DFT results

Calculations on ordered Al0.75In0.25P0.25As0.75 (space group Cm, monoclinic) with AM05 (remark: doubtful: it includes the strain energy of another functional's geometry) yield an energy of mixing from In4PAs3 and Al4PAs3 in the C2/m structure of 17.51 meV/atom.